GaAl4P2N3 [C2] was studied in DFT-HSE06, where its calculated bandgap energy equals 2.25 eV.
GaAl₂P₂As [I4̄m2] (+3% uniaxial strain along [110]) was studied in DFT (LDA), where its calculated bandgap energy equals 1.34 eV.